r2SCAN meta-GGA gives the calcium platinum zinc silicide CaPtZn2Si in Imm2, #44 a N_3d(EF) of Ca in states/(eV·Ca atom) of 0.47, a N_5d(EF) of Pt in states/(eV·Pt atom) of 0.33, a N_3d(EF) of Zn in states/(eV·Zn atom) of 0.014 and a N_3p(EF) of Si in states/(eV·Si atom) of 0.53.